{"compound": "Si-Si oxidation in the SiH2(SiH3)-SiH3 silicon cluster model by H2O2(aq)", "system": "pathway other than the lowest located, oxidation via two or more elementary steps, 4 additional waters treated explicitly, 1 molar etchant", "method": "ωB97M-V/C-PCM//B3LYP-D4", "remark": "this method missed its lab check; a structure keeps a stray imaginary mode", "Gibbs energy barrier at 25 °C (largest rise from the reactants or any minimum reached first) [kJ/mol]": 135.8}
{"compound": "TaI5* → TaI4* + I* on the Al-terminated Al3Ta(110) surface with 5.0 C2H5/nm² preadsorbed", "system": "A = 1.4 nm²", "method": "RPBE//rev-vdW-DF2", "remark": "the layer rearranges into a higher form than its reference, and a lower one may exist; any barrier to entering the layer is left out", "energy of the transition state relative to the gas-phase reactant [eV]": 1.45}
{"compound": "ZrO2 in space group Pca2₁ (No. 29)", "system": "(011)-oriented film under -1% epitaxial (biaxial) strain, coherent switching in which polar and spacer layers interchange", "method": "r2SCAN", "remark": "not checked against measurements", "switching barrier [meV per formula unit]": 39.1, "spontaneous polarization (half the charge switched along c) [μC/cm²]": 54.2}
{"compound": "orthorhombic Mo2C", "space_group": "Pbcn", "system": "chlorine trapped by the molybdenum vacancy, Cl at Mo vacancy, 3 Mo and 4 C neighbours, host C displaced off lattice sites, vacancy formation included, Cl2 gas and elemental Mo references", "method": "PBEsol on rescaled r2SCAN geometries", "remark": "not checked against measurements", "solution energy (without zero-point energy) [eV]": 3.56, "solution energy (with zero-point energy from r2SCAN) [eV]": 3.60}